gas-phase dissociative ionization e⁻ + Cr(acac)3 → Cr(acac)2 + acac⁺ (rearranged) + 2 e⁻, acac: acetylacetonato | ωB97M-V//ωB97X-D3(BJ) (remark: not checked against measurements) | thermochemical threshold Eth(0 K) 11.54 eV
amorphous SiO2 with 4.1 OH per nm², reaction CF3COOH → O2CCF3* + H* (opening one of the surface's Si-O bonds), 1.45 nm² cell | optB88-vdW//r2SCAN+rVV10 (remark: r2SCAN+rVV10 missed its lab check on barriers; a lower path may exist; one patch of a glass that a learned potential made; the slab has a lower form) | activation barrier from the adsorbed state 1.58 eV | energy of the transition state with respect to the separated reactants 0.46 eV
Ti replacing In, plus added H, near the interface of an amorphous Al2O3 layer on amorphous In3GaZn2O8, 2.3 Å from interface 1 on the amorphous In3GaZn2O8 side | HSE (remark: one site in one model; not checked against measurements) | ΔE of the passivation reaction with H2 molecules as reference, EF = midgap of a-In3GaZn2O8 (ΔE < 0 exothermic) -1.88 eV
amorphous Ga-Zn oxide (Ga:Zn = 5:1), Ga atom (neighbours O at 1.88, 1.88, 1.90 and 2.28 Å; H at 1.61 Å; nearest metal Ga at 2.97 Å; 1.61 Å from the defect) at an O vacancy holding one H (charge +1; as H on metal; the missing O was bonded to 3 Ga; nearest metals Ga at 1.8 Å, Ga at 2.2 Å, Ga at 2.4 Å, Ga at 3.3 Å and Ga at 3.5 Å) | r²SCAN (remark: not checked against measurements; a learned potential made the glass; without the cell's charged background, about 0.2 eV higher per unit of positive charge; with the core hole its sign may differ) | initial-state gallium 1s core-electron binding energy minus its mean value in the film without defects 0.46 eV | change in the atom's initial-state Ga 1s binding energy on introducing the defect 0.21 eV
the aqueous oxidation of the Ge-H bond of GeH(SiH3)F-H (a cluster model of SiGe) by HO2⁻, 3 further explicit waters, etchant at 1 mol/L, multistep oxidation | ωB97M-V/C-PCM//B3LYP-D4 (remark: this method missed its lab check; no saddle was found, so a constrained structure stands in for it) | ΔG of TS1 for Ge-O bond formation at 25 °C with respect to the separate reactants 22.6 kJ/mol
the reaction Al(Me-amd)I2* → AlI2* + Me-amd* on Al/Ni-terminated NiAl(110), Me-amd: N,N'-dimethylacetamidinate | rev-vdW-DF2 (remark: this method missed its lab check) | Ea from the adsorbed reactant 0.38 eV | transition-state energy relative to the gas-phase reactant -1.37 eV
TiN(100) (clean surface), surface Ti atom (bonded to 5 N, and to Cl of the adsorbate; 0.1 Å below the adsorbate-free surface's top heavy atom; one of 2 alike) beside intact adsorbed SiH2Cl2, adsorbate coverage of 0.86 per nm² | PBEsol ΔSCF on r2SCAN+rVV10 geometries (remark: its lab check passed, but had no case like this; at best metastable, as a reacted form is lower) | XPS chemical shift of Ti 2p3/2 from the substrate component -0.02 eV
acac adsorbed on Al/Co-terminated CoAl(110), acac: acetylacetonate | rev-vdW-DF2 | net adsorbate charge (Bader partitioning of the electron density) -1.84 e | ΔΦ_ads at an area of 0.91 nm² per adsorbate -0.86 eV | maximum harmonic vibrational wavenumber of the adsorbate 3031 cm^-1
amorphous TiO2 surface bearing 4.1 OH groups per nm², reaction O-H* + MoCl5 → O-MoCl4* + HCl at a full inhibitor layer of trimethoxy(propyl)silane (bound by Si(nPr)(OMe)3 + H* → SiC5H13O2* + CH4O; 2.0 per nm²), less one molecule per cell,, in-plane cell area 1.46 nm², pressure of the gas 10 Pa | transition-state theory on HSE06-D3(BJ)//r2SCAN+rVV10 (remark: not checked against measurements; one patch of a glass that a learned potential made; with estimated vibrations) | Arrhenius activation energy of the reaction from the adsorbed state at 400 °C 1.09 eV | common logarithm of the forward reaction rate coefficient (per second, from the adsorbed state) at 400 °C 5.1 | log10 of the backward rate constant (s⁻¹) at 400 °C 6.9 | log10 of the reaction probability at 400 °C -0.9
m-Hf0.5Zr0.5O2 (100) slab in vacuum (P21/c, 6 cation layers), alternating Hf and Zr planes, 1 O replaced by NH per 27 Å² cell on each surface | r2SCAN+rVV10 (remark: not checked against measurements) | interlayer relaxation between cation layers 1 and 2 relative to the bulk (numbered from the surface, averaged over both faces) -5.3 % | interlayer relaxation between cation layers 2 and 3 relative to the bulk (numbered from the surface, averaged over both faces) -0.2 % | interlayer relaxation between cation layers 3 and 4 relative to the bulk (numbered from the surface, averaged over both faces) -0.2 %
freestanding ZrO2 membrane with (010) faces and 2 cation layers, derived from the polar oIII polymorph (Pca2_1), in-plane variable-cell relaxation, area A taken as cut, bare surfaces, polar axis ∥ [001] | r2SCAN+rVV10 (remark: not checked against measurements; the film left that phase as it relaxed, and what it became depends on the search) | average bond length d_avg in cation layer 1 from the surface (mean of both sides of the slab) 2.057 Å
the aqueous cleavage of the Si-Br bond of Si(SiH3)3-Br (a cluster model of silicon after a halogen's etch) by water (helped by H3PO4), 3 further explicit waters, etchant at 1 mol/L, associative path | ωB97M-V/SMD//B3LYP-D4 (remark: this method missed its lab check; no saddle was found, so a constrained structure stands in for it) | TS1 electronic energy relative to the free reactants (Si-O bond forms) -21.2 kJ/mol